Relaxed structures from a DFT study of a Ge dangling bond (backed by two Si and one Ge) near the interface of SiO2 on relaxed Si0.5Ge0.5(001)

They can include metastable forms and reference structures, such as a clean host or a free molecule. Learned potentials proposed many of the starting structures, and made any amorphous part.

A reaction's end (Ge47H5O72Si89, charge -1), relaxed in r2SCAN:
213
Lattice="11.1006 0 0 0 11.1006 0 0.0499 0.6202 30.3851" pbc="T T T"
O 10.462 5.523 0.125
O 10.962 0.378 0.317
O 5.364 9.186 0.429
O 3.529 10.968 0.445
Ge 6.641 1.163 0.534
Ge 1.692 7.329 0.493
Si 4.702 4.789 0.706
Si 6.622 6.306 0.744
Si 0.967 1.488 0.805
Si 9.935 10.291 0.801
Si 9.529 4.447 0.909
Si 5.854 8.302 1.726
Si 2.71 0.331 1.826
Ge 5.626 2.936 1.924
Si 2.857 5.743 1.885
Ge 0.104 8.576 1.925
Si 8.237 0.165 2.049
Ge 10.973 3.038 2.12
Si 8.201 5.652 2.323
Ge 4.235 7.184 3.24
Ge 4.125 1.593 3.296
Si 1.457 4.387 3.313
Si 6.982 9.745 3.306
Si 1.531 9.904 3.301
Ge 9.733 7.182 3.353
Ge 9.596 1.571 3.468
Si 6.938 4.172 3.552
Ge 5.533 11.183 4.649
Ge 0.036 0.125 4.703
Si 2.784 2.996 4.713
Ge 0.034 5.723 4.723
Ge 5.512 5.678 4.745
Si 2.855 8.536 4.7
Si 8.37 8.526 4.772
Si 8.322 2.921 4.93
Ge 1.427 1.568 6.099
Si 4.112 4.335 6.147
Ge 1.459 7.132 6.099
Ge 6.991 7.081 6.113
Si 4.158 9.883 6.119
Si 9.727 9.886 6.138
Ge 6.927 1.462 6.162
Si 9.731 4.352 6.159
Ge 0.031 2.971 7.521
Ge 5.54 2.95 7.515
Si 2.762 5.696 7.517
Si 8.341 5.688 7.525
Ge 0.035 8.523 7.521
Ge 5.577 8.523 7.496
Si 2.785 11.243 7.492
Si 8.345 11.209 7.53
Ge 4.125 1.545 8.913
Ge 9.703 1.545 8.897
Si 1.422 4.332 8.912
Si 6.979 4.312 8.899
Ge 4.147 7.105 8.882
Ge 9.695 7.103 8.908
Si 1.441 9.891 8.91
Si 6.979 9.869 8.907
Si 2.781 2.977 10.289
Si 8.347 2.953 10.281
Ge 5.55 5.68 10.274
Ge 11.094 5.664 10.295
Si 2.797 8.51 10.285
Si 8.317 8.514 10.283
Ge 0.026 11.247 10.307
Ge 5.574 11.243 10.294
Si 9.671 9.877 11.646
Ge 1.442 1.588 11.709
Ge 6.987 1.578 11.698
Si 4.13 4.334 11.673
Si 9.689 4.294 11.691
Ge 1.427 7.072 11.663
Ge 6.952 7.103 11.676
Si 4.168 9.867 11.666
Si 8.303 5.663 13.03
Ge 11.063 8.482 12.984
Si 2.845 11.253 13.033
Ge 5.566 3.031 13.067
Ge 11.119 2.993 13.129
Si 2.758 5.648 13.089
Ge 5.533 8.496 13.098
Si 8.348 11.239 13.064
Si 1.4 9.861 14.26
Ge 4.243 1.556 14.447
Ge 9.699 7.003 14.402
Si 7.009 9.844 14.435
Ge 9.699 1.55 14.486
Si 6.915 4.439 14.499
Ge 4.061 7.086 14.489
Si 1.452 4.308 14.577
Si 2.642 8.556 15.745
Ge 0.114 11.189 15.746
Si 8.297 3.029 15.779
Si 8.377 8.451 15.775
Si 2.773 2.797 15.893
Ge 5.655 11.192 15.851
Ge 0.038 5.744 15.953
Ge 5.499 5.817 15.977
Si 10.194 9.399 16.939
Ge 3.599 10.371 16.931
Si 7.126 1.538 17.119
Si 0.848 7.748 17.072
Si 4.186 4.201 17.21
Si 1.686 1.07 17.267
Ge 9.727 4.219 17.305
Si 6.92 7.339 17.278
H 0.649 2.02 17.802
H 10.699 3.152 17.825
O 8.366 0.92 18.049
O 7.564 6.277 18.325
O 6.358 8.526 18.289
H 3.976 9.768 18.28
Si 5.531 2.638 18.388
O 3.26 5.011 18.354
O 9.803 9.843 18.49
O 1.104 7.592 18.717
O 2.032 0.522 18.881
O 4.461 1.54 18.965
Si 8.772 5.515 19.071
Si 8.919 11.008 19.177
O 0.867 5.11 19.52
Si 2.362 4.513 19.609
O 9.862 6.622 19.569
Si 3.023 1.486 19.694
O 2.305 2.929 19.683
O 6.287 3.224 19.702
Si 0.362 6.63 19.783
Si 6.537 9.132 19.778
O 7.598 10.345 19.858
O 9.859 0.674 20.281
O 8.142 4.865 20.436
O 5.101 9.655 20.352
Si 6.69 4.268 20.838
O 7.042 7.987 20.836
O 5.544 5.408 20.903
O 2.958 5.008 21.026
O 3.866 7.438 21.078
O 3.303 1.085 21.23
O 0.707 7.067 21.302
Si 4.163 5.92 21.543
Si 4.301 8.918 21.56
Si 10.444 11.407 21.751
O 9.997 9.873 21.975
O 0.943 11.469 22.034
O 3.002 9.73 22.051
O 6.773 3.471 22.236
Si 2.531 11.268 22.293
Si 6.829 7.976 22.442
O 5.401 8.702 22.761
O 9.734 1.245 22.856
Si 0.522 6.837 22.88
O 6.864 6.469 23.013
O 4.177 5.815 23.163
O 7.993 8.751 23.207
O 11.013 5.389 23.263
Si 9.552 9.086 23.298
O 10.543 7.854 23.486
O 1.919 7.043 23.659
O 3.024 0.582 23.782
Si 6.472 3.053 23.759
O 5.069 2.276 23.921
Si 9.194 1.942 24.201
O 7.583 1.98 24.23
O 9.716 3.443 24.216
Si 3.187 6.324 24.34
Si 10.076 4.962 24.509
Si 7.138 5.917 24.512
O 6.517 4.421 24.649
O 9.658 9.962 24.616
O 8.738 5.848 24.691
Si 4.001 1.411 24.769
O 2.751 5.049 25.221
O 3.924 7.396 25.296
O 9.704 1.225 25.562
O 3.077 2.467 25.561
O 6.507 6.97 25.582
O 10.884 5.083 25.899
Si 10.14 10.804 25.86
O 4.726 11.554 25.874
O 0.649 10.696 26.018
Si 3.151 3.903 26.272
Si 5.174 7.571 26.308
O 5.243 9.13 26.756
O 4.599 4.175 26.933
Si 4.503 10.532 27.122
O 9.465 10.197 27.204
O 2.905 10.315 27.299
Si 1.433 10.933 27.417
O 2.142 3.892 27.51
Si 10.612 5.048 27.482
O 1.372 1.403 27.732
O 4.958 6.69 27.651
O 9.108 5.56 27.819
O 10.803 3.534 28.073
Si 5.155 5.142 28.098
O 0.573 6.067 28.173
Si 1.18 2.888 28.304
O 6.704 4.709 28.252
Si 10.151 9.691 28.578
O 0.614 10.158 28.58
O 5.02 11.126 28.555
O 10.194 8.099 28.779
Si 7.975 5.397 28.959
Si 0.172 7.045 29.406
O 4.408 4.972 29.525
O 7.444 6.794 29.635
H 7.404 2.295 29.675
O 9.324 10.346 29.796
O 1.583 2.876 29.861
O 8.582 4.438 30.135
Si 5.05 11.26 30.194
H 2.77 8.947 30.352

A reaction's end (Ge47H5O72Si89, charge -1), relaxed in r2SCAN:
213
Lattice="11.1006 0 0 0 11.1006 0 0.0499 0.6202 30.3851" pbc="T T T"
O 10.473 5.507 0.118
O 10.966 0.377 0.317
O 5.368 9.184 0.424
O 3.533 10.966 0.442
Ge 6.649 1.161 0.531
Ge 1.698 7.331 0.492
Si 4.707 4.784 0.711
Si 6.624 6.305 0.744
Si 0.971 1.485 0.812
Si 9.94 10.291 0.81
Si 9.532 4.442 0.908
Si 5.858 8.302 1.725
Si 2.717 0.33 1.827
Ge 5.64 2.934 1.924
Si 2.863 5.745 1.883
Ge 0.114 8.578 1.928
Si 8.243 0.168 2.055
Ge 10.976 3.037 2.122
Si 8.208 5.653 2.32
Ge 4.243 7.184 3.24
Ge 4.137 1.592 3.291
Si 1.462 4.392 3.307
Si 6.987 9.745 3.305
Si 1.541 9.905 3.305
Ge 9.74 7.183 3.351
Ge 9.604 1.572 3.475
Si 6.95 4.172 3.552
Ge 5.54 11.183 4.649
Ge 0.051 0.13 4.71
Si 2.798 3.003 4.697
Ge 0.041 5.725 4.722
Ge 5.523 5.678 4.744
Si 2.864 8.538 4.703
Si 8.378 8.528 4.768
Si 8.332 2.924 4.936
Ge 1.452 1.586 6.09
Si 4.119 4.335 6.144
Ge 1.466 7.134 6.099
Ge 7.004 7.082 6.111
Si 4.168 9.884 6.122
Si 9.733 9.887 6.137
Ge 6.934 1.463 6.162
Si 9.743 4.356 6.164
Si 2.802 0.16 7.485
Ge 0.057 2.981 7.517
Ge 5.548 2.955 7.516
Si 2.769 5.695 7.512
Si 8.354 5.694 7.529
Ge 0.042 8.529 7.519
Ge 5.59 8.522 7.494
Si 8.351 11.21 7.529
Ge 4.144 1.549 8.923
Ge 9.72 1.554 8.874
Si 1.434 4.345 8.923
Si 6.989 4.317 8.897
Ge 4.154 7.102 8.871
Ge 9.707 7.108 8.915
Si 1.451 9.915 8.885
Si 6.985 9.871 8.91
Si 2.811 8.544 10.233
Si 2.798 2.986 10.292
Si 8.38 2.96 10.25
Ge 0.018 5.694 10.313
Ge 5.539 5.663 10.275
Si 8.319 8.512 10.287
Ge 0.025 11.249 10.295
Ge 5.606 11.255 10.306
Ge 1.471 7.141 11.644
Si 4.169 9.871 11.64
Si 9.679 9.874 11.646
Ge 1.44 1.591 11.694
Ge 7.052 1.592 11.689
Si 4.137 4.32 11.705
Si 9.692 4.308 11.678
Ge 6.948 7.093 11.67
Si 8.286 5.644 13.029
Ge 11.063 8.486 12.979
Si 2.812 11.219 13
Ge 5.584 3.009 13.082
Ge 11.114 2.997 13.115
Si 2.765 5.668 13.056
Ge 5.527 8.507 13.081
Si 8.382 11.24 13.059
Si 1.368 9.878 14.287
Ge 4.23 1.488 14.4
Ge 9.67 7.008 14.39
Si 7.016 9.852 14.412
Ge 9.711 1.567 14.509
Si 1.387 4.433 14.48
Si 6.891 4.448 14.53
Ge 4.069 7.077 14.468
Si 3.34 3.5 15.231
Si 2.599 8.49 15.713
Si 8.386 8.479 15.746
Si 8.281 3.022 15.807
Ge 0.085 11.197 15.828
Ge 5.685 11.209 15.838
Ge 11.084 5.746 15.948
Ge 5.538 5.907 16.004
Ge 3.742 10.163 16.909
H 2.277 2.045 16.999
Si 10.167 9.389 16.955
Si 0.803 7.729 17.086
Si 1.94 0.615 17.248
Si 7.101 1.544 17.168
Si 4.232 4.303 17.206
Ge 9.777 4.15 17.32
Si 6.975 7.378 17.263
H 10.773 3.092 17.811
O 8.336 0.923 18.1
O 7.638 6.254 18.238
O 6.424 8.53 18.32
H 3.989 9.68 18.33
Si 5.431 2.614 18.378
O 3.216 4.981 18.355
O 9.745 9.816 18.505
O 1.046 7.598 18.736
O 1.846 0.474 18.923
O 4.277 1.539 18.855
Si 8.777 5.461 19.055
Si 8.897 10.996 19.212
O 0.838 5.125 19.541
O 2.136 2.908 19.649
Si 2.312 4.49 19.602
O 9.822 6.576 19.633
Si 2.88 1.484 19.665
O 6.078 3.149 19.774
Si 0.324 6.635 19.816
Si 6.557 9.116 19.817
O 7.588 10.353 19.928
O 9.864 0.658 20.293
O 8.066 4.762 20.349
O 5.098 9.612 20.358
Si 6.618 4.223 20.828
O 5.53 5.419 20.904
O 7.057 7.965 20.865
O 2.958 4.937 21.015
O 3.814 7.41 21.074
O 3.227 1.087 21.187
O 0.689 7.081 21.325
Si 4.131 5.892 21.537
Si 4.282 8.882 21.56
Si 10.421 11.383 21.772
O 3 9.725 22.039
O 9.945 9.856 21.991
O 0.918 11.424 22.058
O 6.754 3.47 22.245
Si 2.513 11.255 22.286
Si 6.815 7.943 22.467
O 5.374 8.653 22.763
O 9.722 1.236 22.869
Si 0.503 6.839 22.903
O 6.853 6.435 23.03
O 4.146 5.792 23.156
O 10.992 5.388 23.268
O 7.963 8.726 23.251
Si 9.52 9.075 23.326
O 10.526 7.856 23.515
O 1.903 7.035 23.677
O 3.023 0.581 23.762
Si 6.461 3.043 23.767
O 5.058 2.267 23.921
Si 9.181 1.935 24.213
O 7.571 1.967 24.232
O 9.701 3.436 24.216
Si 3.174 6.308 24.346
Si 10.066 4.951 24.521
Si 7.13 5.897 24.534
O 9.633 9.97 24.629
O 6.509 4.402 24.668
O 8.729 5.836 24.711
Si 3.993 1.399 24.769
O 2.747 5.032 25.225
O 3.922 7.38 25.291
O 9.693 1.226 25.577
O 3.069 2.45 25.566
O 6.498 6.955 25.596
O 10.884 5.068 25.903
Si 10.127 10.803 25.875
O 4.716 11.534 25.864
O 0.636 10.693 26.023
Si 3.147 3.887 26.279
Si 5.161 7.557 26.317
O 5.229 9.116 26.76
O 4.596 4.158 26.938
Si 4.494 10.523 27.125
O 9.456 10.193 27.217
O 2.896 10.312 27.299
Si 1.424 10.929 27.422
O 2.138 3.884 27.515
Si 10.612 5.046 27.488
O 1.36 1.399 27.735
O 4.937 6.674 27.655
O 9.108 5.559 27.817
O 10.801 3.535 28.085
Si 5.15 5.128 28.103
O 6.705 4.709 28.244
O 0.575 6.072 28.166
Si 1.175 2.883 28.314
Si 10.145 9.685 28.59
O 0.608 10.152 28.584
O 5.016 11.123 28.551
O 10.189 8.093 28.787
Si 7.974 5.397 28.958
Si 0.177 7.042 29.408
O 4.411 4.954 29.532
O 7.442 6.794 29.631
H 7.412 2.287 29.669
O 9.322 10.343 29.808
O 1.588 2.871 29.866
O 8.58 4.438 30.134
Si 5.053 11.259 30.192
H 2.772 8.948 30.341

A reaction's end (Ge47H5O72Si89, charge -1), relaxed in r2SCAN:
213
Lattice="11.1006 0 0 0 11.1006 0 0.0499 0.6202 30.3851" pbc="T T T"
O 10.487 5.51 0.141
O 10.956 0.371 0.324
O 5.376 9.193 0.407
O 3.538 10.973 0.437
Ge 6.65 1.164 0.523
Ge 1.704 7.334 0.499
Si 4.71 4.789 0.706
Si 6.625 6.313 0.74
Si 0.966 1.483 0.796
Si 9.937 10.285 0.827
Si 9.532 4.445 0.911
Si 5.859 8.314 1.712
Si 2.719 0.338 1.818
Ge 5.641 2.939 1.92
Si 2.869 5.747 1.887
Ge 0.12 8.579 1.938
Si 8.239 0.174 2.057
Ge 10.982 3.037 2.116
Si 8.208 5.661 2.319
Ge 4.248 7.194 3.236
Ge 4.135 1.6 3.29
Si 1.466 4.391 3.31
Si 6.985 9.751 3.304
Si 1.548 9.913 3.304
Ge 9.742 7.187 3.355
Ge 9.606 1.578 3.471
Si 6.95 4.179 3.55
Ge 5.542 11.193 4.647
Ge 0.051 0.134 4.705
Si 2.798 3.004 4.711
Ge 0.047 5.73 4.722
Ge 5.526 5.689 4.742
Si 2.871 8.546 4.701
Si 8.381 8.536 4.769
Si 8.336 2.933 4.93
Ge 1.445 1.577 6.099
Si 4.126 4.347 6.144
Ge 1.474 7.141 6.097
Ge 7.006 7.09 6.112
Si 4.173 9.893 6.12
Si 9.74 9.895 6.138
Ge 6.941 1.472 6.159
Si 9.746 4.364 6.158
Si 2.805 0.154 7.495
Ge 0.05 2.986 7.516
Ge 5.558 2.965 7.513
Si 2.779 5.709 7.517
Si 8.36 5.702 7.525
Ge 0.052 8.534 7.52
Ge 5.596 8.537 7.494
Si 8.361 11.223 7.53
Ge 4.147 1.559 8.913
Ge 9.721 1.565 8.891
Si 1.438 4.346 8.911
Si 6.999 4.326 8.899
Ge 4.166 7.12 8.878
Ge 9.713 7.116 8.91
Si 1.46 9.902 8.909
Si 6.998 9.881 8.908
Si 2.801 2.99 10.285
Si 8.373 2.973 10.283
Ge 5.572 5.7 10.27
Ge 11.11 5.676 10.297
Si 2.818 8.523 10.286
Si 8.337 8.528 10.286
Ge 0.046 11.268 10.296
Ge 5.599 11.259 10.297
Si 9.7 9.899 11.634
Ge 1.457 1.606 11.706
Ge 7.022 1.59 11.7
Si 4.155 4.348 11.661
Si 9.708 4.315 11.704
Ge 1.449 7.082 11.663
Ge 6.978 7.112 11.68
Si 4.188 9.885 11.665
Ge 11.075 8.493 12.972
Si 2.857 11.269 13.031
Ge 0.044 3.01 13.137
Ge 5.612 3.068 13.052
Si 2.775 5.644 13.082
Si 8.324 5.683 13.051
Ge 5.556 8.517 13.092
Si 8.401 11.262 13.067
Si 1.401 9.878 14.258
Ge 4.263 1.602 14.413
Ge 9.73 7.029 14.415
Si 7.054 9.861 14.414
Ge 9.708 1.605 14.514
Si 6.961 4.429 14.526
Ge 4.082 7.086 14.461
Si 1.44 4.354 14.593
Si 2.628 8.513 15.72
Si 8.399 8.474 15.779
Ge 0.108 11.212 15.768
Ge 5.744 11.281 15.786
Si 2.819 2.872 15.899
Si 8.408 3.13 15.87
Ge 5.524 5.831 15.948
Ge 11.089 5.73 16.003
Ge 3.8 10.241 16.813
Si 2.062 0.818 16.959
Si 10.207 9.416 16.974
Si 7.156 1.615 17.124
Si 0.836 7.74 17.09
Si 4.218 4.269 17.242
Si 6.957 7.305 17.259
Ge 10.046 4.001 17.446
O 8.289 0.902 18.102
H 10.68 1.825 18.202
O 7.599 6.22 18.27
O 6.34 8.459 18.278
H 3.996 9.862 18.272
Si 5.522 2.665 18.392
O 3.26 5.068 18.366
H 10.961 1.205 18.511
O 9.8 9.869 18.517
O 1.957 0.641 18.629
O 1.081 7.632 18.744
O 4.393 1.557 18.841
Si 8.829 5.436 18.99
Si 8.863 10.991 19.214
Si 2.947 1.524 19.551
O 2.224 2.955 19.581
Si 2.355 4.54 19.607
O 0.884 5.174 19.588
O 9.836 6.612 19.565
O 6.195 3.139 19.792
Si 0.325 6.676 19.812
Si 6.509 9.059 19.77
O 7.557 10.277 19.861
O 5.06 9.578 20.318
O 9.729 0.638 20.384
O 8.141 4.793 20.353
Si 6.708 4.239 20.838
O 7.014 7.929 20.838
O 5.568 5.392 20.915
O 3.001 4.913 21.038
O 3.192 1.022 21.058
O 3.827 7.381 21.092
O 0.64 7.136 21.335
Si 4.269 8.868 21.547
Si 4.175 5.868 21.555
Si 10.392 11.372 21.812
O 2.982 9.711 22.021
O 9.981 9.833 22.049
O 0.904 11.438 22.003
Si 2.498 11.252 22.214
O 6.837 3.489 22.264
Si 6.802 7.934 22.442
O 5.374 8.672 22.746
O 9.745 1.215 22.944
Si 0.495 6.851 22.909
O 6.832 6.435 23.029
O 4.174 5.777 23.175
O 7.968 8.695 23.217
O 10.979 5.395 23.255
Si 9.514 9.053 23.366
O 10.545 7.857 23.594
O 3.028 0.622 23.674
O 1.915 7.02 23.652
Si 6.484 3.052 23.77
O 5.084 2.26 23.888
Si 9.196 1.936 24.269
O 7.587 1.989 24.28
O 9.747 3.427 24.275
Si 3.182 6.306 24.339
Si 10.07 4.963 24.521
Si 7.117 5.899 24.529
Si 3.994 1.402 24.714
O 6.49 4.409 24.679
O 8.716 5.823 24.7
O 9.543 9.95 24.676
O 2.748 5.042 25.233
O 3.918 7.389 25.284
O 3.082 2.457 25.524
O 9.686 1.213 25.634
O 6.497 6.963 25.596
O 4.682 11.518 25.821
O 10.892 5.128 25.899
Si 10.09 10.777 25.903
O 0.601 10.635 26.027
Si 3.153 3.88 26.263
Si 5.156 7.562 26.309
O 5.221 9.12 26.758
O 4.594 4.147 26.942
Si 4.476 10.526 27.1
O 9.429 10.179 27.256
O 2.88 10.307 27.291
Si 1.402 10.909 27.412
O 2.136 3.859 27.492
Si 10.616 5.061 27.48
O 4.93 6.674 27.646
O 1.325 1.386 27.695
O 9.113 5.574 27.819
O 10.791 3.538 28.052
Si 5.149 5.129 28.096
O 6.705 4.718 28.244
O 0.586 6.06 28.186
Si 1.157 2.869 28.281
O 5 11.136 28.528
Si 10.139 9.673 28.614
O 0.6 10.151 28.599
O 10.196 8.082 28.803
Si 7.976 5.406 28.954
Si 0.187 7.036 29.42
O 4.413 4.96 29.529
O 7.444 6.803 29.631
H 7.426 2.299 29.672
O 1.567 2.851 29.836
O 9.316 10.319 29.838
O 8.584 4.449 30.131
Si 5.052 11.266 30.17
H 2.779 8.953 30.354

A reaction's end (Ge47H5O72Si89, charge -1), relaxed in r2SCAN:
213
Lattice="11.1006 0 0 0 11.1006 0 0.0499 0.6202 30.3851" pbc="T T T"
O 10.442 5.535 0.117
O 10.955 0.362 0.318
O 5.372 9.183 0.407
O 3.532 10.962 0.442
Ge 6.645 1.159 0.529
Ge 1.688 7.325 0.489
Si 4.702 4.782 0.705
Si 6.619 6.302 0.739
Si 0.963 1.472 0.796
Si 9.931 10.277 0.813
Si 9.524 4.447 0.904
Si 5.855 8.302 1.712
Si 2.711 0.326 1.824
Ge 5.631 2.931 1.922
Si 2.858 5.74 1.879
Ge 0.108 8.569 1.933
Si 8.237 0.163 2.052
Ge 10.979 3.037 2.101
Si 8.199 5.649 2.321
Ge 4.241 7.183 3.231
Ge 4.13 1.587 3.293
Si 1.461 4.38 3.302
Si 6.982 9.739 3.301
Si 1.539 9.899 3.302
Ge 9.736 7.173 3.355
Ge 9.605 1.573 3.46
Si 6.942 4.167 3.552
Ge 5.538 11.177 4.646
Ge 0.045 0.127 4.699
Si 2.789 2.992 4.707
Ge 0.043 5.713 4.718
Ge 5.518 5.678 4.741
Si 2.865 8.531 4.7
Si 8.374 8.522 4.768
Si 8.334 2.919 4.926
Ge 1.441 1.565 6.098
Si 4.117 4.332 6.14
Ge 1.471 7.12 6.093
Ge 6.999 7.077 6.112
Si 4.169 9.876 6.121
Si 9.735 9.883 6.13
Ge 6.941 1.455 6.153
Si 9.744 4.347 6.159
Ge 5.552 2.946 7.499
Ge 0.051 2.971 7.521
Si 2.777 5.693 7.518
Si 8.353 5.684 7.522
Ge 0.046 8.516 7.505
Ge 5.588 8.518 7.501
Si 2.798 11.237 7.494
Si 8.357 11.205 7.527
Ge 4.146 1.544 8.905
Ge 9.722 1.539 8.889
Si 1.439 4.333 8.917
Si 6.986 4.305 8.886
Ge 4.164 7.097 8.891
Ge 9.709 7.104 8.901
Si 1.457 9.868 8.898
Si 6.994 9.866 8.91
Si 2.818 2.981 10.284
Si 8.361 2.954 10.261
Ge 5.562 5.663 10.281
Ge 11.116 5.682 10.293
Si 2.803 8.494 10.293
Si 8.332 8.507 10.285
Ge 0.044 11.223 10.285
Ge 5.587 11.241 10.296
Si 9.697 9.864 11.643
Ge 1.465 1.571 11.661
Ge 7.018 1.576 11.689
Si 9.702 4.302 11.658
Si 4.124 4.355 11.7
Ge 1.474 7.037 11.698
Ge 6.97 7.09 11.68
Si 4.18 9.859 11.666
Ge 0.026 2.966 13.039
Ge 5.615 3.055 13.048
Si 8.341 5.666 13.04
Ge 11.094 8.472 12.986
Si 2.859 11.259 13.028
Ge 5.526 8.47 13.1
Si 8.372 11.224 13.059
Si 2.664 5.518 13.17
Si 1.403 9.883 14.275
Ge 4.307 1.561 14.417
Ge 9.712 1.573 14.446
Ge 4.03 7.024 14.44
Ge 9.737 7.006 14.429
Si 7.035 9.816 14.406
Si 6.955 4.446 14.517
Si 1.227 4.043 14.836
H 0.307 3.157 15.717
Si 2.637 8.504 15.718
Si 8.345 3.042 15.809
Si 8.411 8.473 15.771
Ge 5.739 11.215 15.806
Ge 0.114 11.253 15.772
Si 2.932 2.822 15.929
Ge 0.052 5.793 16.038
Ge 5.526 5.854 15.957
Ge 3.775 10.222 16.856
Si 2.072 0.832 16.988
Si 10.209 9.454 16.954
Si 7.134 1.569 17.14
Si 0.837 7.812 17.11
Si 4.27 4.269 17.263
Si 6.956 7.351 17.27
Ge 9.779 4.209 17.377
H 10.727 3.153 17.954
O 8.353 0.94 18.084
O 7.588 6.266 18.3
O 6.375 8.519 18.298
H 3.966 9.831 18.314
Si 5.531 2.656 18.434
O 3.276 5.071 18.359
O 9.788 9.863 18.506
O 1.879 0.716 18.657
O 1.067 7.709 18.767
O 4.364 1.594 18.903
Si 8.776 5.517 19.099
Si 8.901 11.018 19.202
O 0.863 5.224 19.51
Si 2.898 1.57 19.578
O 2.193 3.01 19.616
Si 2.337 4.592 19.59
O 9.828 6.662 19.617
O 6.28 3.116 19.806
Si 0.329 6.723 19.814
Si 6.54 9.119 19.79
O 7.587 10.343 19.88
O 9.839 0.683 20.305
O 5.094 9.639 20.344
O 8.111 4.869 20.448
Si 6.689 4.234 20.878
O 5.52 5.354 20.911
O 7.036 7.977 20.855
O 2.934 5.01 21.029
O 3.133 1.067 21.087
O 3.877 7.423 21.091
O 0.679 7.15 21.334
Si 4.154 5.899 21.556
Si 4.297 8.912 21.559
Si 10.389 11.4 21.782
O 2.997 9.737 22.023
O 9.903 9.876 21.996
O 0.886 11.414 22.072
Si 2.487 11.265 22.243
O 6.822 3.489 22.298
Si 6.808 7.958 22.46
O 5.392 8.715 22.765
O 9.699 1.257 22.877
Si 0.519 6.896 22.912
O 6.807 6.449 23.027
O 4.158 5.789 23.174
O 10.998 5.447 23.265
O 7.98 8.684 23.257
Si 9.516 9.098 23.343
O 10.579 7.93 23.563
O 3.037 0.629 23.695
O 1.931 7.069 23.667
Si 6.487 3.065 23.811
O 5.086 2.28 23.925
Si 9.204 1.967 24.233
O 9.728 3.467 24.193
O 7.594 2.002 24.314
Si 3.184 6.328 24.351
Si 10.07 4.987 24.506
Si 7.124 5.926 24.53
O 9.568 10.02 24.633
Si 3.99 1.418 24.739
O 6.506 4.433 24.701
O 8.727 5.865 24.677
O 2.732 5.066 25.238
O 3.938 7.398 25.292
O 3.065 2.477 25.526
O 9.758 1.265 25.585
O 6.516 6.988 25.601
O 4.682 11.54 25.846
O 10.874 5.096 25.896
Si 10.126 10.822 25.875
O 0.632 10.648 26.011
Si 3.139 3.9 26.266
Si 5.174 7.576 26.32
O 5.238 9.134 26.764
O 4.586 4.167 26.932
Si 4.486 10.534 27.116
O 9.45 10.228 27.223
O 2.892 10.3 27.299
Si 1.418 10.914 27.407
O 2.13 3.874 27.501
Si 10.604 5.043 27.48
O 1.346 1.391 27.686
O 4.948 6.683 27.652
O 9.1 5.555 27.812
O 10.79 3.525 28.059
Si 5.147 5.133 28.097
O 6.698 4.704 28.244
O 0.57 6.053 28.178
Si 1.163 2.867 28.286
O 5.005 11.143 28.541
Si 10.142 9.691 28.584
O 0.604 10.161 28.586
O 10.195 8.095 28.75
Si 7.969 5.392 28.954
Si 0.166 7.044 29.399
O 4.404 4.961 29.524
O 7.439 6.789 29.628
H 7.411 2.287 29.67
O 1.576 2.838 29.838
O 9.316 10.32 29.814
O 8.578 4.434 30.129
Si 5.05 11.261 30.184
H 2.765 8.944 30.347
